{"formula": "diamond cubic Si", "sg": "Fd-3m", "case": "Mo on Si's site, charge -1, spin 1/2, about D2d symmetry, nucleus: Si with 4 Si at 2.35 to 2.36 Å, 7.71 Å from the atom with the most spin, mean of 4 alike", "xc": "HSE06 hybrid DFT", "remark": "the isotropic part lacks core polarization", "weakest principal silicon-29 hyperfine coupling [MHz]": -1.42, "²⁹Si principal hyperfine coupling constant (intermediate in magnitude) [MHz]": -1.55, "²⁹Si principal hyperfine coupling constant of largest magnitude [MHz]": -1.79}